Q: What does r²SCAN give for TiCu4 [Pnma]?
A: The theoretical density is 8.13 g cm⁻³, the energy relative to competing phases is -12 meV/atom, the E_coh is 4.14 eV/atom and the DOS at the Fermi level is 0.46 per eV per atom.

Task: estimate the r²SCAN result for Sn3AlZr5 [P63/mcm, #193].
Answer: theoretical density 7.19 g cm⁻³, energy relative to competing phases -23 meV/atom, E_coh 5.28 eV/atom and DOS at the Fermi level 0.64 per eV per atom